Calculated properties

compound; case; method; remark; a-axis length [Å]; lattice constant b [Å]
AuSb2S2; isolated sheet; DFT (PBEsol); doubtful: a reported test of magnetic order or of stability may not show what is said of it; 3.953; 6.946